First-principles data

Q: What does LDA give for Ti2TaSn (space group P4/mmm)?
A: The DOS within ~0.2 eV of EF is 0.735 states/eV per atom and the Fermi-surface average of vF is 3.462 10⁵ m/s.